Within r2SCAN+rVV10//rev-vdW-DF2, MoO2(acac)2 adsorbed on Mo(110) precovered with 3.4 C2H5 per nm² (1.75 nm² cell, acac: acetylacetonate) (remark: the same calculation in rev-vdW-DF2 missed its lab check on clean surfaces; an adsorbed state may be short-lived) is found to have a ΔΔE_ads vs. clean surface (positive = weaker binding) of 0.94 eV.
H2(ads) on PhEt/Ru(0001) (PhEt coverage 1.3 nm⁻²) (1.59 nm² cell, PhEt: ethylbenzene) was studied in RPBE//rev-vdW-DF2 (remark: the same calculation in rev-vdW-DF2 missed its lab check on clean surfaces; it may split as it lands; the clean surface's cell may differ in width), where its ΔΔE_ads vs. clean surface (positive = weaker binding) equals 0.04 eV.